Calculated properties

Zr2GeC MAX phase (P63/mmc)
functional: HSE06
electronic density of states near the Fermi level (within about 0.2 eV): 0.278 states/eV per atom

AgIn4 (R-3m)
functional: GGA-PBEsol
electronic density of states near the Fermi level (within about 0.2 eV): 0.446 states/eV per atom
c11: 49.06 GPa
c12: 47.01 GPa
c13: 48.83 GPa
c33: 58.17 GPa
c44: -0.25 GPa

Mg4CeNdSi4 (I4/mmm)
functional: optB88-vdW+U
electronic density of states near the Fermi level (within about 0.2 eV): 2.161 states/eV per atom
degree of spin polarisation around EF: 71.20 %
highest spin magnetic moment among all atomic sites: 1.864 μ_B

PdPt4 (C2/m), at 12 GPa
functional: HSE06
electronic density of states near the Fermi level (within about 0.2 eV): 1.206 states/eV per atom